Computed values

| formula | system | theory | remark | segregation energy from a substitutional site in bulk Al3Sc (negative if bound) [eV] |
|---|---|---|---|---|
| Mn_Al at the Σ5 (310)[001] STGB in L1₂ Al₃Sc | substitutional at an Al site 1.2 Å from the GB plane, one solute per 1.06 nm² | r2SCAN | not checked against measurements | -0.50 |